Computed values

formula; space group; method; heat of formation [eV atom⁻¹]; measured
Mn4Ni3Be3Si2; P-6m2; r2SCAN; -0.3; -
BaAg2SiTe4; I-42m; HSE06; -0.7; -
ZnTe; P-3m1; r2SCAN+rVV10; -0.4; ZnTe (F-43m): formation enthalpy = -28.1 kcal/mol, or -0.609 eV/atom (298 K)
PI3; P63; HSE06+D3; 0.0; formation enthalpy = -46 kJ/mol (hexagonal, 298 K)
Ra11Sb4Se5; C2/m; r2SCAN; -1.7; -
CaCu3Ge4O12; Im-3; r2SCAN; -1.6; -
Re6BeB2; Fddd; r2SCAN; -0.3; -
K2AgRhF6; Cc; PBEsol; -1.9; -
EuBeF4; I41/a; r2SCAN+rVV10; -3.9; -
Fe4ZrN5; R3m; r2SCAN; -0.5; -
Y2MnMoO6; P21/c; r2SCAN+U; -3.0; -
Mn2PO3N; Cm; r2SCAN+rVV10; -1.8; -
LiPO2F2; P-421m; r2SCAN; -2.7; -
LaY3O6; R3; r2SCAN; -3.8; -
La2Mg3Sb4; P-3m1; r2SCAN+rVV10; -0.9; -
KCuZnF6; F-43m; HSE06; -2.2; -